Computed values

We ran r2SCAN on a (001)-oriented surface of Th2FeAl4Ge2 [I4/mmm] and found that its surface energy is 1.0 J/m².

We ran the study of a defect (r2SCAN, against HSE06's band edges) on the Pd interstitial in wurtzite gallium mononitride [P63mc] and found that its defect's formation energy in mid-gap, under the growth that favours it is 7.41 eV and its interstitial's formation energy in mid-gap, from its element is 6.37 eV.

When interstitial H in BiInTe3 [P21/m] is calculated with r2SCAN+rVV10, against HSE06's band edges, the defect's deepest level, from the nearer band edge is 0.30 eV, the defect's donor level, below the conduction-band bottom is 0.30 eV, the defect's acceptor level, above the valence-band top is 0.40 eV and the formation energy of interstitial H⁺ at the valence-band top is 0.80 eV.

We ran r2SCAN on a (130)-oriented surface of V3AsO [Cmcm] and found that its work function is 3.8 eV.

When ScOsP [Ima2] is calculated with r2SCAN, the energy of formation is -1.1 eV per atom.

When the (121) surface of FePd4 [I4/m] is calculated with RPBE, the adsorption energy of H by RPBE is -0.37 eV.

We ran HSE06 on Al48TiGe11O96 [C2/m] and found that its computed band gap with spin-orbit coupling is 4.67 eV.

We ran HSE06 on Ba2(O2)F2 [Cmce] and found that its energy of formation is -2.8 eV per atom.